Simulation summary

[HSE06 on r2SCAN geometries] amorphous In-Ga oxide (In:Ga = 1:1), Ga atom (bonded to 4 O; 3.71 Å from the defect) at an O vacancy holding two H (charge +2; as one H on metal and a hydroxyl; the missing O was bonded to 2 In and 1 Ga; nearest metals Ga at 1.8 Å, In at 2.3 Å, In at 2.9 Å, In at 3.7 Å and Ga at 3.7 Å) (remark: such values missed their lab check; a learned potential made the glass; the sign means little, as η is near 1): quadrupole coupling C_Q of ⁷¹Ga = 18.8 MHz
[r2SCAN] a-GaZnO (Ga:Zn = 1:1), Ga atom (bonded to 4 O; 3.98 Å from the defect) at interstitial H (charge -1; as H on metal; nearest metals Ga at 1.5 Å, Zn at 2.1 Å, Ga at 2.7 Å, Zn at 2.9 Å and Ga at 3.1 Å) (remark: such values missed their lab check; a learned potential made the glass; usually not the lowest form at this charge): quadrupole coupling C_Q of ⁷¹Ga = 10.6 MHz, field-gradient asymmetry η = 0.69
[LAK on r2SCAN geometries] a-GaZnO (Ga:Zn = 2:1), Ga atom (bonded to 4 O; 2.53 Å from the defect) at interstitial H (charge -1; as a hydroxyl; nearest metals Ga at 2.5 Å, Zn at 2.5 Å, Ga at 2.5 Å, Ga at 2.7 Å and Ga at 2.8 Å) (remark: such values missed their lab check; a learned potential made the glass; metals trap two of the electrons): quadrupole coupling C_Q of ⁷¹Ga = 26.8 MHz
[HSE06 on r2SCAN geometries] a-InGaO (In:Ga = 1:5), Ga atom (bonded to 4 O; 3.52 Å from the defect) at interstitial H (charge +1; as a hydroxyl; nearest metals Ga at 2.3 Å, Ga at 2.5 Å, In at 2.8 Å, Ga at 2.8 Å and In at 3.3 Å) (remark: such values missed their lab check; a learned potential made the glass; includes a lasting rearrangement of the glass): quadrupole coupling C_Q of ⁷¹Ga = 18.3 MHz
[r2SCAN] a-InGaO (In:Ga = 1:2), Ga atom (bonded to 5 O; 2.81 Å from the defect) at an O vacancy holding two H (charge 0; as two H on metals; the missing O was bonded to 1 In and 2 Ga; nearest metals Ga at 2.0 Å, Ga at 2.2 Å, In at 2.3 Å, Ga at 2.8 Å and Ga at 3.5 Å) (remark: such values missed their lab check; a learned potential made the glass): quadrupole coupling C_Q of ⁷¹Ga = 10.7 MHz, field-gradient asymmetry η = 0.63
[LAK on r2SCAN geometries] amorphous 1:4:1 indium-gallium-zinc oxide, Ga atom (bonded to 4 O; 3.80 Å from the defect) at an O vacancy (charge +2; the missing O was bonded to 1 In, 1 Ga and 1 Zn; nearest metals Zn at 2.2 Å, In at 2.4 Å, Ga at 2.7 Å, Ga at 3.2 Å and Ga at 3.8 Å) (remark: such values missed their lab check; a learned potential made the glass): quadrupole coupling C_Q of ⁷¹Ga = 11.9 MHz
[r2SCAN] a-GaZnO (Ga:Zn = 1:2), Ga atom (bonded to 4 O; 3.90 Å from the defect) at interstitial H (charge -1; as a hydroxyl; nearest metals Ga at 2.3 Å, Ga at 2.5 Å, Ga at 2.5 Å, Zn at 3.0 Å and Zn at 3.5 Å) (remark: such values missed their lab check; a learned potential made the glass; metals trap two of the electrons, and in HSE06 such forms are almost never as stable as charge +1): quadrupole coupling C_Q of ⁷¹Ga = 11.3 MHz, field-gradient asymmetry η = 0.72
[HSE06 on r2SCAN geometries] amorphous Ga-Zn oxide (Ga:Zn = 5:1), Ga atom (bonded to 5 O; 3.45 Å from the defect) at an O vacancy with one H 2.1 Å away (charge -1; as H on metal; the missing O was bonded to 3 Ga; the metals nearest to the vacant site are Ga at 1.5 Å, Ga at 1.7 Å, Ga at 2.5 Å, Ga at 3.5 Å and Zn at 3.5 Å) (remark: such values missed their lab check; a learned potential made the glass; metals trap two of the electrons): quadrupole coupling C_Q of ⁷¹Ga = 11.3 MHz
[HSE06 on r2SCAN geometries] low-density a-InGaZnO4 (ρ = 5.24 g/cm³), Ga atom (bonded to 3 O and 1 H; to 4 O without the defect; 1.43 Å from the defect) at an O vacancy with one H 2.1 Å away (charge -1; as H on metal; the missing O was bonded to 2 Ga and 1 Zn; the metals nearest to the vacant site are Ga at 1.4 Å, Ga at 1.4 Å, Zn at 1.9 Å, Ga at 3.8 Å and In at 3.8 Å) (remark: such values missed their lab check; a learned potential made the glass; metals trap two of the electrons, and in HSE06 such forms are almost never as stable as charge +1): quadrupole coupling C_Q of ⁷¹Ga = -12.0 MHz
[r2SCAN] Ga2O3 with an amorphous structure, Ga atom (bonded to 4 O; 3.34 Å from the defect) at interstitial H (charge -1; as a hydroxyl; nearest metals Ga at 2.4 Å, Ga at 2.5 Å, Ga at 2.7 Å, Ga at 3.3 Å and Ga at 3.3 Å) (remark: such values missed their lab check; a learned potential made the glass; metals trap two of the electrons; includes a lasting rearrangement of the glass): quadrupole coupling C_Q of ⁷¹Ga = -19.1 MHz, field-gradient asymmetry η = 0.07
[r2SCAN] a-InGaO (In:Ga = 2:1), Ga atom (with a share of the trapped electrons; neighbours O at 1.85, 1.85 and 1.88 Å; nearest metal In at 2.64 Å; 2.77 Å from the defect) at interstitial H (charge -1; as a hydroxyl; nearest metals In at 2.5 Å, In at 2.7 Å, In at 2.7 Å, In at 2.7 Å and In at 2.8 Å) (remark: such values missed their lab check; a learned potential made the glass; metals trap two of the electrons, and in HSE06 such forms are almost never as stable as charge +1; includes a lasting rearrangement of the glass): quadrupole coupling C_Q of ⁷¹Ga = 8.3 MHz, field-gradient asymmetry η = 0.56
[r2SCAN] amorphous In-Ga-Zn oxide (In:Ga:Zn = 2:1:1), Ga atom (bonded to 4 O; 3.75 Å from the defect) (the higher in coupling of 2 such) at an O vacancy holding one H (charge -1; as H on metal; the missing O was bonded to 2 In and 1 Ga; nearest metals In at 2.0 Å, In at 2.1 Å, Ga at 2.1 Å, Zn at 2.7 Å and Zn at 3.2 Å) (remark: such values missed their lab check; a learned potential made the glass; it may ionize in a larger cell; metals trap two of the electrons, and in HSE06 such forms are almost never as stable as charge +1): quadrupole coupling C_Q of ⁷¹Ga = 22.3 MHz, field-gradient asymmetry η = 0.83
[r2SCAN] amorphous 3:2:1 indium-gallium-zinc oxide, Ga atom (bonded to 5 O; 3.87 Å from the defect) at an O vacancy holding two H (charge 0; as two H on metals; the missing O was bonded to 2 In and 2 Ga; nearest metals Ga at 1.6 Å, Ga at 1.9 Å, In at 2.9 Å, In at 3.4 Å and In at 3.5 Å) (remark: such values missed their lab check; a learned potential made the glass; includes a lasting rearrangement of the glass): quadrupole coupling C_Q of ⁷¹Ga = -17.8 MHz, field-gradient asymmetry η = 0.17
[r2SCAN] amorphous 2:1:3 indium-gallium-zinc oxide, Ga atom (bonded to 4 O; 3.76 Å from the defect) at an O vacancy (charge 0; the missing O was bonded to 2 In and 2 Zn; nearest metals In at 1.3 Å, Zn at 2.1 Å, In at 2.4 Å, Zn at 3.1 Å and Zn at 3.1 Å) (remark: such values missed their lab check; a learned potential made the glass; the sign means little, as η is near 1): quadrupole coupling C_Q of ⁷¹Ga = -10.6 MHz, field-gradient asymmetry η = 0.99
[HSE06 on r2SCAN geometries] a-InGaO (In:Ga = 3:1), Ga atom (bonded to 5 O; 2.40 Å from the defect) at interstitial H (charge +1; as a hydroxyl; nearest metals Ga at 2.4 Å, In at 2.6 Å, In at 2.7 Å, In at 2.9 Å and In at 3.1 Å) (remark: such values missed their lab check; a learned potential made the glass): quadrupole coupling C_Q of ⁷¹Ga = 15.3 MHz
[LAK on r2SCAN geometries] amorphous In-Ga-Zn oxide (In:Ga:Zn = 1:2:1), Ga atom (bonded to 4 O; 2.46 Å from the defect) at interstitial H (charge -1; as a hydroxyl; nearest metals Ga at 2.5 Å, In at 2.7 Å, In at 3.0 Å, Ga at 3.1 Å and Zn at 3.1 Å) (remark: such values missed their lab check; a learned potential made the glass; it may ionize in a larger cell; metals trap two of the electrons, and in HSE06 such forms are almost never as stable as charge +1): quadrupole coupling C_Q of ⁷¹Ga = 13.7 MHz
[HSE06 on r2SCAN geometries] amorphous 2:3:1 indium-gallium-zinc oxide, Ga atom (bonded to 4 O; 2.43 Å from the defect) at an O vacancy holding two H (charge +2; as one H on metal and a hydroxyl; the missing O was bonded to 1 In, 2 Ga and 1 Zn; nearest metals Ga at 1.8 Å, Ga at 2.3 Å, In at 2.4 Å, Zn at 2.8 Å and Ga at 3.4 Å) (remark: such values missed their lab check; a learned potential made the glass): quadrupole coupling C_Q of ⁷¹Ga = 16.8 MHz
[HSE06 on r2SCAN geometries] amorphous 4:1:1 indium-gallium-zinc oxide, Ga atom (bonded to 4 O; 2.61 Å from the defect) at an O vacancy (charge +2; the missing O was bonded to 2 In and 1 Ga; nearest metals In at 2.3 Å, Ga at 2.6 Å, In at 2.8 Å, Zn at 3.0 Å and In at 3.8 Å) (remark: such values missed their lab check; a learned potential made the glass): quadrupole coupling C_Q of ⁷¹Ga = 28.1 MHz